## bilayer of BiTeBr (Te-Bi-Br from the bottom) sliding from AbC AbC to AbC BcA stacking, sites lettered from the bottom, anions in capitals
optB86b-vdW results
remark: not checked against measurements
fixed lattice constant (a = a_monolayer): 4.265 Å
electrostatic potential step change (top − bottom, in vacuum): 18.5 mV
switchable 2D polarization (half the absolute change in out-of-plane dipole moment per unit area): 0.082 pC/m

## (101) surface of α-cristobalite SiO2 with 4.9 Q³ silanols/nm², band of the symmetric C-H stretch of CH3 bonded to Si (3 modes per cell) at the reacting site before the step O-SiMe3* + HfCl4 → O-HfCl3* + SiMe3Cl (earlier: SiMe3(NMe2) binds at O-H and loses NMe2 as HNMe2), 1.6 nm² cell
r²SCAN+rVV10 results
remark: such values missed their lab check in r2SCAN+rVV10
intensity-weighted ⟨ν̃_harm⟩: 3008 cm^-1
anharmonic vibrational frequency in the Morse approximation: 2882 cm^-1
harmonic wavenumber with deuterium substituted for hydrogen: 2162 cm^-1

## Sb replacing Si at a Si dangling bond with two C and one N back bonds near the 4H-SiC(11-20)/nitrided SiO2 interface, interface 2, depth 0.7 Å on the 4H-SiC side
HSE06 results
remark: one site in one model; one charge is only metastable; this method missed its lab check
E_t − E_v (0/-1), 4H-SiC: 3.95 eV
E_t − E_v (-1/-2), 4H-SiC: 4.03 eV

## zinc-blende GaSb, O_Sb center, net spin 0 μB at charge +1 and 1 μB at charge 0
HSE06 results
remark: one charge is never the lowest (negative U)
(0/+) donor level above the valence band: 0.54 eV
(0/+) donor level below the conduction band: 0.23 eV

## β-Si3N4(0001) with 6.0 OH and 6.0 NH per nm², N atom (in C12H33HfN4; bonded to H, 2 C and Hf) of reacted Hf(NEtMe)4 (turned into C12H33HfN4 (with H from the slab, on O)), coverage 0.67 per nm²
r²SCAN ΔSCF on r²SCAN+rVV10 geometries results
remark: its lab check passed, but had no case like this; the surface is metastable, as it has a lower form; other products may be lower
N 1s core-level binding energy (CLBE, from the surface's pre-adsorption vacuum level, aligned to one measured peak): 405.52 eV
N 1s core-level shift with respect to the substrate line: 2.69 eV
initial-state part of BE(N 1s) − BE(substrate N 1s): 1.97 eV
final-state component of the N 1s CLS (referenced to the substrate line): 0.72 eV

## the reaction SiHCH3* → CH3* + SiH* on Si/Ti-terminated Ti5Si3(0001)
harmonic transition-state theory on r²SCAN+rVV10//rev-vdW-DF2 results
remark: the same calculation in rev-vdW-DF2 missed its lab check on barriers; run without spin, with rev-vdW-DF2's change with spin added; the program warned about an electronic state; the barrier may be too low, as DFT didn't follow the whole path
log10(k_f/s⁻¹) at 200 °C: 2.2
log10(k_f/s⁻¹) at 300 °C: 4.2
log10(k_f/s⁻¹) at 400 °C: 5.7
log10 of the reverse reaction rate per site in s⁻¹ at unit coverages and 300 °C: -0.3

## 2H-MoTe2 (space group #194), Pb_Mo center
r²SCAN+rVV10 with HSE06 band edges results
remark: a further charge may be stable
maximum stable charge state: 1 e

## amorphous In-Ga-Zn-O (In:Ga:Zn = 4:1:1), Ga atom (bonded to 4 O; 3.31 Å from the defect) at interstitial H (charge +1; as a hydroxyl; nearest metals In at 2.7 Å, Zn at 2.7 Å, Zn at 2.8 Å, In at 2.8 Å and In at 2.9 Å)
r²SCAN results
remark: such values missed their lab check; a learned potential made the glass
⁷¹Ga quadrupole coupling C_Q (eQV_zz/h): 10.8 MHz
quadrupolar asymmetry: 0.42